DFT results

CrVO4-type VPO4 (Cmcm), (010) surface, another cut by DFT (r2SCAN) → γ_surf 1.97 J m⁻²
Li2SrBr4 (P4_122), (110)-oriented surface by DFT (r2SCAN) → γ_surf 0.20 J m⁻²
Cu6Ge (R-3m), (01-12)-oriented surface by DFT (r2SCAN) → γ_surf 1.47 J m⁻²
K3NaRu2O8 (C2/c), (10-1)-oriented surface by DFT (r2SCAN) → γ_surf 0.40 J m⁻²
MgZnSiO4 (Pnma), (112) surface by DFT (r2SCAN) → γ_surf 1.33 J m⁻²
Hf2Pt2Cu2InAl (P-4m2), (100)-oriented surface by DFT (r2SCAN) → γ_surf 1.68 J m⁻²
Li2GaAlTe4 (I-4), (110)-oriented surface by r2SCAN+rVV10 → γ_surf 0.46 J m⁻²
Cu3VSe4 (I-42m), (001)-oriented surface by DFT (r2SCAN) → γ_surf 0.07 J m⁻²
TlLaCu6Al8O24 (Pm-3), (211) surface by DFT (r2SCAN) (remark: may be polar) → γ_surf 1.74 J m⁻²
spinel MgMn2O4 (I4_1/amd), (001)-oriented surface by DFT (r2SCAN) → γ_surf 0.81 J m⁻²
InTe2 (P-3m1), (20-21)-oriented surface by rev-vdW-DF2 (remark: perhaps lowered by a distortion) → γ_surf 0.36 J m⁻²
Zn4In3GaAs4Te4 (Cm), (100) surface by r2SCAN+rVV10 → γ_surf 0.42 J m⁻²
Ca9As2Se6 (Cmcm), (130)-oriented surface by DFT (r2SCAN) → γ_surf 0.51 J m⁻²
P2O5 (C2/c), (010)-oriented surface by DFT (r2SCAN) → γ_surf 0.67 J m⁻²
Na2SnS3 (C2/m), (10-1)-oriented surface by r2SCAN+rVV10 → γ_surf 0.42 J m⁻²
Os2Ga5Si (C2/m), (110)-oriented surface by DFT (r2SCAN) → γ_surf 1.09 J m⁻²
KGa3O5 (Pna2_1), (011)-oriented surface by DFT (r2SCAN) → γ_surf 0.90 J m⁻²
MgNi2O3 (Immm), (010)-oriented surface by DFT (r2SCAN) → γ_surf 1.14 J m⁻²
dhcp La (P6_3/mmc), (20-21)-oriented surface by DFT (r2SCAN) → γ_surf 0.79 J m⁻²
CaGd3Tb4N8 (Cmmm), (010)-oriented surface by DFT (r2SCAN) → γ_surf 1.03 J m⁻²
Cu2S (P-31c), (20-21)-oriented surface by DFT (r2SCAN) (remark: perhaps lowered by a distortion) → γ_surf 0.17 J m⁻²
LaNiRu (Imma), (213)-oriented surface by DFT (r2SCAN) → γ_surf 1.39 J m⁻²
TiNb3Re2B4 (Pmm2), (112) surface by DFT (r2SCAN) → γ_surf 2.79 J m⁻²
Y2IrO6 (P2_1/c), (100)-oriented surface by DFT (r2SCAN) → γ_surf 0.87 J m⁻²